monoclinic CuMnFeTe3 in P21/m, No. 11 by r2SCAN+rVV10 => mean Bader charge on copper atoms 0.16 e, mean Bader charge on manganese atoms 0.84 e, mean Bader charge on iron atoms 0.38 e, mean Bader charge on tellurium atoms -0.46 e
cubic HfTiIrPd in F-43m, No. 216 by DFT-r2SCAN => mean Bader charge on hafnium atoms 1.72 e, mean Bader charge on titanium atoms 1.47 e, mean Bader charge on iridium atoms -2.09 e, mean Bader charge on palladium atoms -1.10 e
rhombohedral MgAu4Zn2Ga in R-3m, No. 166 by DFT-r2SCAN => mean Bader charge on magnesium atoms 1.64 e, mean Bader charge on gold atoms -0.85 e, mean Bader charge on zinc atoms 0.55 e, mean Bader charge on gallium atoms 0.67 e
tetragonal Sr3Ca12Mg in P4/mmm, No. 123 by DFT-r2SCAN => mean Bader charge on strontium atoms 0.87 e, mean Bader charge on calcium atoms 0.00 e, mean Bader charge on magnesium atoms -2.60 e